Calculated properties

- Ge₂Si₇C in R3m, #160, (112̄0) surface plane, 5.6 Å film: HSE06 density of states within about 0.2 eV of the Fermi level 0.149 states/eV per atom
- CsTl₂NbTe₄ in I4̄2m, #121, (100) surface plane, 20.5 Å film: optB88-vdW (remark: doubtful: it includes the strain energy of another functional's geometry) surface energy 0.28 J/m²
- SnSi₃ in P3m1, #156, Ge dopant on a Sn site (site 2 of 2), 1 in 8: PET-OMAD-S (machine-learned potential) substitution energy -0.40 eV
- Sn₅SiN₈ in R3̄m, #166: SOGGA electron effective mass 0.13 electron masses
- 2H-vanadium disulfide, 2D slab, 3 layers: rev-vdW-DF2 mean distance to the nearest neighbour 2.350 Å, height between the outermost atoms 14.90 Å, mean spacing of the layers 5.958 Å
- Cd₂HgZn₃S₆ in Pm, #6, neutral native Hg interstitial, 24-atom cell, from the pure elements: BEEF-vdW (remark: doubtful: it includes the strain energy of another functional's geometry) formation energy 3.49 eV
- PtSnS in Pca21: r2SCAN formation energy -0.68 eV per atom
- Hf₇C₃ in R3̄m, #166: r2SCAN lattice constant a 3.253 Å, lattice constant c 55.03 Å
- TiMo₃S₂Se₆ in Cm, #8, N dopant on a S site (next to 3 Mo), 1 in 4: rVV10 substitution energy 1.75 eV
- KSrRhH₆ in F4̄3m, #216, neutral H monovacancy, 36-atom cell: TASK net spin moment of the cell 1 μB, largest spin moment on one atom 0.337 μB
- Pb₃SnS₃Se in R3m, #160, (112̄0) surface plane, 10.4 Å film: HISS+SOC (remark: doubtful: the cell's symmetry or starting geometry may have kept it from a lower structure) electron affinity 3.91 eV
- TiRh₃ in Pm3̄m, #221, Sc dopant on a Ti site, 1 in 8: HSE06 density of states within about 0.4 eV of the Fermi level 0.605 states/eV per atom
- PdAuIn4 in P4/mmm: HSE06 density of states within about 0.2 eV of the Fermi level 0.296 states/eV per atom
- Li₂CaAg₂P₂ in R3̄m, #166, (101̄1) surface plane, 10.9 Å film: AM05 electron affinity 2.88 eV
- HfTi5C3N3 in P4mm, neutral Hf vacancy, 48-atom cell: r2SCAN+SOC density of states within about 0.4 eV of the Fermi level 0.263 states/eV per atom
- Sc₂Zr₃N₄ in P3̄m1, #164, Ti dopant on a Sc site, 1 in 8: r2SCAN (remark: doubtful) net spin moment of the cell 1.584 μB
- stannite Cu₂CdSiTe₄ in I4̄2m, #121, Zr dopant on a Cu site, 1 in 8: HSE06 calculated widest gap near the Fermi level 0.734 eV, calculated gap between filled and empty levels 0.000 eV
- Cd₂ZnSSe₂ in Pm, #6, neutral Cd monovacancy (site 1 of 4), 48-atom cell: r2SCAN+D3(BJ)-ATM (remark: doubtful: the moment doesn't fit the electron count, so bands are partly filled on this k-mesh) net spin moment of the cell 1.455 μB, largest spin moment on one atom 0.221 μB
- ZrAuIn, (101̄0) surface slab, about 12 Å thick (on the ordered crystal's own axes), with Ag for the outermost Au: PBEsol density of states within about 0.2 eV of the Fermi level 0.832 states/eV per atom
- MoTe2 in P-6m2, sheet, 4 layers: HISS ionization energy 5.24 eV; vs experiment: MoTe2 (P63/mmc): ionisation energy = 4.9 eV ((0001) face, photoemission)
- K₂Cd₂STeSe in Cm, #8: PBEsol electron effective mass 0.19 electron masses
- Sc2Rh4Zn2B in I4/mmm: r2SCAN+rVV10 density of states within about 0.4 eV of the Fermi level 0.341 states/eV per atom
- Ti5ZnGa2 in I4/mmm, (100) surface, 4.0 Å film: HSE06 calculated band gap 0.00 eV
- ZrRu₂Sn in P4/mmm, #123, neutral Zr antisite on the Ru site, 32-atom cell, from the pure elements: PBEsol formation energy 1.84 eV